Calculated properties

Compound & Space group & System & Theory & Remark & Result \\
\hline
Cu$_5$K$_2$Te$_5$ & Cmcm & axes a < b < c & r2SCAN & without dispersion, so weakly bound layers or chains may lie too far apart & lattice parameter a 4.103 Å; b-axis length 16.072 Å; unit cell dimension c 18.867 Å \\
Rh$_3$Nb & P6$_3$/mmc & (11-20) top surface, current along [0001], single crystal with fully diffuse surfaces & r2SCAN + a Boltzmann size-effect model & not checked against measurements; its bulk resistivity comes from a calculation that missed its lab check & electrical resistivity at T = 295 K for a square cross-section interconnect line with 5 nm width 19.0 μΩ cm; electrical resistivity at T = 295 K for a square cross-section interconnect line with 10 nm width 15.0 μΩ cm; electrical resistivity at T = 295 K for a square cross-section interconnect line with 20 nm width 12.8 μΩ cm \\
amorphous indium gallium oxide with an atomic In:Ga ratio of 3:1 & - & O atom (bonded to 2 In and 2 Ga; to 1 In and 2 Ga without the defect; 3.97 Å from the defect) at an O vacancy holding one H (charge -1; as H on metal; the missing O was bonded to 2 In and 1 Ga; nearest metals In at 2.0 Å, In at 2.0 Å, In at 3.4 Å, In at 3.4 Å and In at 3.5 Å) & LAK on r2SCAN geometries & such values missed their lab check; a learned potential made the glass; metals trap two of the electrons, and in HSE06 such forms are almost never as stable as charge +1 & ¹⁷O quadrupolar coupling constant C_Q 2.28 MHz \\
bond scission of adsorbed CH$_3$NC that gives CH$_2$NC* and H* on iridium (111) & - & - & r2SCAN+rVV10//rev-vdW-DF2 & the same calculation in rev-vdW-DF2 missed its lab check & activation energy from the adsorbed reactant 0.71 eV \\
the reaction Ru(C2H5)* → Ru(C2H4)* + H* on Ru(10-11) & - & - & harmonic transition-state theory on RPBE//rev-vdW-DF2 & the barrier may be too low, as DFT didn't follow the whole path & log10(k$_f$/s⁻¹) at 200 °C 8.7; log10(k$_f$/s⁻¹) at 300 °C 9.3; log10(k$_f$/s⁻¹) at 400 °C 9.8; log10(k$_{rev}$/s⁻¹) at 300 °C, per site at unit coverages 8.1 \\
alpha-Al$_2$O$_3$ & - & zinc incorporated on the aluminum sublattice complexed with the hydrogen interstitial, charge 0, C1 symmetry, local vibrational mode: the 2nd highest of 3, a bend or wag of H across its bond to O & RPBE at r2SCAN's lattice & - & ν$_{harm}$ 1265 cm⁻¹ \\
OH on rutile SnO$_2$(110) with a fluorinated surface of 4.7 terminal and 4.7 bridging F per nm² & - & coverage 0.78 per nm², intact & rev-vdW-DF2//r2SCAN+rVV10 & not checked against measurements; depends on the slab's thickness & E$_{ads}$ (negative for stable adsorption) -0.52 eV \\
amorphous InGaZnO_x (In/Ga/Zn molar ratio 3/2/1) & - & O atom (neighbours Ga at 1.83 Å (which has 3 O), Ga at 2.10 Å (6 O), In at 2.17 Å (4 O), In at 2.36 Å (6 O); 3.2 Å from the defect) at an O vacancy (charge +1; the missing O was bonded to 1 In, 2 Ga and 1 Zn; nearest metals In at 2.0 Å, Ga at 2.0 Å, Zn at 2.5 Å, Ga at 2.5 Å and Ga at 3.5 Å) & LAK on r2SCAN geometries & a learned potential made the glass; this form is never the stable one in HSE06 & integrated s spin density within the atom's PAW sphere 0.004 electrons; atomic p spin population (PAW sphere) 0.066 electrons \\
gas-phase dissociative electron attachment e⁻ + AuMe(PF3) → Au(PF3)⁻ + CH3 & - & - & B2GP-PLYP-D3(BJ)//ωB97X-D3(BJ) & not checked against measurements & thermodynamic threshold energy at 0 K 1.19 eV \\
Hf5GaSn3 & P63/mcm & r2SCAN structure & r2SCAN with spin–orbit coupling + Boltzmann transport with a constant mean free path & not checked against measurements & [ρ(B) − ρ(0)]/ρ(0) (orbital, B ⊥ J, mean of three axes, Bλ = 100 T nm) 3.8 %; [ρ(B) − ρ(0)]/ρ(0) (orbital, B ⊥ J, mean of three axes, Bλ = 1000 T nm) 74 %; orbital LMR at B × MFP = 100 T nm (mean of three axes) 1.3 %; orbital LMR at B × MFP = 1000 T nm (mean of three axes) 18 % \\
the reaction SiBr2Cl* → SiBr2* + Cl* on Si-terminated tetragonal WSi2(112) & - & - & harmonic transition-state theory on r2SCAN+rVV10//rev-vdW-DF2 & the same calculation in rev-vdW-DF2 missed its lab check on barriers & log10(k$_f$/s⁻¹) at 200 °C 10.0; log10(k$_f$/s⁻¹) at 300 °C 10.5; log10(k$_f$/s⁻¹) at 400 °C 10.8; log10(k$_{rev}$/s⁻¹) at 300 °C, per site at unit coverages 5.7 \\
N(CH$_3$)$_2$* adlayer on TiSi(210) (Si termination, b < c < a) & - & 0.97 nm² cell & RPBE//rev-vdW-DF2 & not checked against measurements & adsorbate formation energy, averaged over all adsorbates at 1.0/nm², with respect to CH$_4$(g), NH$_3$(g) and H$_2$(g) 2.21 eV; adsorbate formation energy, averaged over all adsorbates at 2.1/nm², with respect to CH$_4$(g), NH$_3$(g) and H$_2$(g) 2.26 eV; adsorbate formation energy, averaged over all adsorbates at 3.1/nm², with respect to CH$_4$(g), NH$_3$(g) and H$_2$(g) 2.26 eV; adsorbate formation energy, averaged over all adsorbates at 4.1/nm², with respect to CH$_4$(g), NH$_3$(g) and H$_2$(g) 2.35 eV; adsorbate formation energy, averaged over all adsorbates at 5.1/nm², with respect to CH$_4$(g), NH$_3$(g) and H$_2$(g) 2.67 eV; adsorbate formation energy, averaged over all adsorbates at 6.2/nm², with respect to CH$_4$(g), NH$_3$(g) and H$_2$(g) 3.25 eV \\
amorphous InGaZnO_x (In/Ga/Zn molar ratio 1/1/4) & - & Ga atom (bonded to 4 O; 3.34 Å from the defect) at interstitial H (charge -1; as H on metal; nearest metals Ga at 1.6 Å, Zn at 2.6 Å, Zn at 2.9 Å, Zn at 3.0 Å and Zn at 3.0 Å) & HSE06 on r2SCAN geometries & such values missed their lab check; a learned potential made the glass; usually not the lowest form at this charge & ⁷¹Ga QCC (C_Q) -9.1 MHz \\
polar orthorhombic (Pca21) ZrO2 with Sr on 3.12% of the cation sites and compensating vacancies on 1.56% of the O sites & - & (001) film at +1% biaxial strain, one quasi-random Zr31SrO63 cell, uniform polarization reversal with oxygen crossing the cation planes, through Pbcm & r2SCAN+rVV10 & this method missed its lab check; real films switch at far lower fields & homogeneous-switching coercive field from the path's steepest slope, forward 14.4 MV/cm; intrinsic coercive field from max. dE/dP along the path, backward switching 14.4 MV/cm \\
low-density a-InGaZnO$_4$ (ρ = 5.53 g/cm³) & - & In atom (bonded to 4 O; to 5 O without the defect; 2.89 Å from the defect) at interstitial H (charge -1; as a hydroxyl; nearest metals Zn at 2.4 Å, Zn at 2.4 Å, Ga at 2.5 Å, In at 2.9 Å and Ga at 2.9 Å) & HSE06 on r2SCAN geometries & such values missed their lab check, which had only other elements; a learned potential made the glass; metals trap two of the electrons, and in HSE06 such forms are almost never as stable as charge +1; includes a lasting rearrangement of the glass & quadrupole coupling constant C_Q of ¹¹⁵In 307 MHz \\
an O vacancy holding one H in amorphous In-Ga-Zn oxide (In:Ga:Zn = 1:3:6) & - & - & HSE06 (relaxed in HSE06) & a learned potential made the glass; not checked against measurements & standard deviation among sites of the energy per H to fill the vacancy from gaseous H$_2$, empty vacancy at q = 0, filled vacancy at q = +1, Fermi level at the conduction band edge 0.28 eV; standard deviation among sites of the energy per H to fill the vacancy from gaseous H$_2$, empty vacancy at q = +2, filled vacancy at q = +1, Fermi level at the conduction band edge 0.45 eV \\
the gas-phase dissociative electron attachment e⁻ + Sb(OEt) → Sb + OEt⁻ & - & - & ωB97M-V//ωB97X-D3(BJ) & not checked against measurements & thermodynamic threshold energy at 0 K 0.90 eV \\
dissociation of adsorbed CCHCHCHC into adsorbed CCHCHCC and H on the Al/Co-terminated CoAl(110) surface & - & - & harmonic transition-state theory on rev-vdW-DF2 & this method missed its lab check on barriers & log10(k$_f$/s⁻¹) at 200 °C -4.7; log10(k$_f$/s⁻¹) at 300 °C -1.6; log10(k$_f$/s⁻¹) at 400 °C 0.7; log10(k$_{rev}$/s⁻¹) at 300 °C, per site at unit coverages -0.3 \\
interstitial N$_2$ molecule in a-GaZnO with Ga:Zn = 1:1 & - & at a site beside a void where it rests at charge 0 as an N2 molecule, with N bonded to no metal, and N bonded to no metal, Fermi level at the conduction band minimum, against N2 gas & HSE06 (relaxed in HSE06) & a learned potential made the glass; not checked against measurements; without dispersion; one site in one model & formation energy in charge state 0 1.04 eV \\
Cu substituting for Al at the metastable form of the Σ5 (310)[001] symmetric tilt grain boundary in θ-CuAl2 & - & one antisite atom per 0.91 nm² & r2SCAN & not checked against measurements & minimum segregation energy over all sites, relative to a substitutional site in bulk CuAl$_2$ (negative if bound) -0.75 eV \\
alpha-Si3N4 & P31c & Sr on Si's site, on the 6c site with 4 N neighbours at a mean 1.74 Å & r2SCAN & - & number of unpaired electrons per defect of charge +3 1; number of unpaired electrons per defect of charge +2 0.0; number of unpaired electrons per defect of charge 0 0.0; number of unpaired electrons per defect of charge -1 1; number of unpaired electrons per defect of charge -2 0.0 \\
gas-phase reaction PEt → P + Et & - & - & ωB97M-V//PBE0-D3(BJ) & - & enthalpy of bond dissociation at 298 K 261.8 kJ/mol; ΔG (298 K, 1 bar) 222 kJ/mol; ΔG (500 K, 1 bar) 196 kJ/mol; ΔG (700 K, 1 bar) 169 kJ/mol \\
gaseous SiF2ClBr & - & name: bromochlorodifluorosilane & r2SCAN-D4//ωB97X-D3(BJ) & not checked against measurements & EA_adiab 0.87 eV; vertical electron detachment energy of the anion 2.89 eV \\
diamond-cubic Ge & Fd-3m & interstitial B, in the growth that favours it most, with chemical potentials relative to the elements of -0.02 eV for B & r2SCAN with HSE06 band edges & an unsure finite-size correction; a lower state may be missing; the guest may have taken a host atom's site; not checked against measurements & formation energy (charge +1, Fermi level at VBM) 3.83 eV; E$_{form}$ (E$_F$ at midgap) 4.21 eV \\
gas-phase electron-impact dissociative ionization SbCl + e⁻ → Sb⁺ + Cl + 2e⁻ & - & - & PBE0-D3(BJ)//ωB97X-D3(BJ) & not checked against measurements; an atom's spin-orbit lowering may be too small & thermodynamic threshold energy at 0 K 11.92 eV \\
an isolated pair of neutral Na and Au atoms & - & lowest electronic state found, spin-unrestricted & scalar-relativistic r2SCAN & - & net number of unpaired electrons at 0.25 Å 0.00; net number of unpaired electrons at 0.3 Å 2; net number of unpaired electrons at 0.35 Å 2; net number of unpaired electrons at 0.4 Å 2; net number of unpaired electrons at 0.45 Å 2; net number of unpaired electrons at 0.5 Å 2 \\
exit-channel complex of the gas-phase TaF5 + AlCl3 → TaClF4 + AlCl2F ligand exchange & - & singlet & r2SCAN-D4//ωB97X-D3(BJ) & not checked against measurements & enthalpy at 298 K with respect to the infinitely separated reactants -144.3 kJ/mol \\
AlN(0001), with NH2 on three in four of the top Al atoms and NH3 on the rest, carrying the product of N-H* + Mo(NtBu)2(NMe2)2 → N-Mo(NtBu)2(NMe2)* + HNMe2 & - & reaction Mo(NtBu)2(NMe2)* + H2 → MoH(NtBu)(NHtBu)(NMe2)*, 1.00 nm² cell & HSE06-D3(BJ)//r2SCAN+rVV10 & not checked against measurements; the polar slab has an unscreened field; the precursor's own reaction is doubtful & activation energy from the adsorbed state 1.89 eV; transition-state energy relative to the separated reactants 1.78 eV; final-state energy with products adsorbed, relative to reactants at infinite separation 0.57 eV \\
gas-phase dissociative electron attachment e⁻ + Ge(SiMe3)Cl3 → Ge(SiMe3)Cl2⁻ + Cl & - & - & B2GP-PLYP-D3(BJ)//ωB97X-D3(BJ) & not checked against measurements & thermodynamic threshold energy at 0 K 1.33 eV \\
CoSi$_2$ & Fm-3m & ruthenium interstitial & r2SCAN + defect scattering theory & not checked against measurements & dilute-limit defect resistivity per at.% 9.30 μΩ cm per at.% \\
aqueous conversion of [Fe(C6H4O2)(OH)(H2O)3] (distorted octahedral, sextet, ligand bound by 2 phenolic O) to [Fe(C6H5O2)(OH)2(H2O)2] (octahedral, sextet, ligand bound by 1 phenolic O and 1 phenolic OH, protonated at coordinated phenolic O) & - & balanced by liquid water; ligand, in any protonation state: catecholate & r2SCAN-D4/SMD//B3LYP-D4 with no outer waters & not checked against measurements & ΔG° at 25 °C 25.5 kJ/mol \\
gaseous SiCl3CH2CHCH2 & - & 10 Pa in 100 Pa of N2 & unimolecular rate theory on PBE0-D3(BJ) & the same calculation in ωB97M-V missed its lab check on main-group rates; faster routes may be missing & log10 of an upper bound on the summed rates of all one-step unimolecular decomposition channels in s⁻¹ at 100 °C -23.7; log10 of an upper bound on the summed rates of all one-step unimolecular decomposition channels in s⁻¹ at 200 °C -14.7; log10 of an upper bound on the summed rates of all one-step unimolecular decomposition channels in s⁻¹ at 300 °C -8.8; log10 of an upper bound on the summed rates of all one-step unimolecular decomposition channels in s⁻¹ at 400 °C -4.7; conservative (lower-bound) decomposition temperature, total one-step unimolecular rate of 0.01 s⁻¹ 485 °C \\